Simulation summary

We ran PBEsol on MgHg2ZnS4 (I-42m) and found that its formation energy is -0.65 eV/atom.
We ran PBEsol on orthorhombic InGaAl2P4 (Amm2, no. 38) ((001) biaxial strain, ε = +1%) and found that its energy relative to the unstrained cell is 1.468 meV/atom and its mean in-plane stress, positive in tension is 1.147 GPa.
In experiments on AlAs (F-43m), the band gap is 2.15 eV (300 K). We ran AK13 on zinc-blende aluminum arsenide (F-43m, no. 216) and found that its theoretical band gap is 2.77 eV.
When trigonal Ti3VGa2N2 (P3m1, no. 156) is calculated with PBEsol, the bulk modulus is 179 GPa.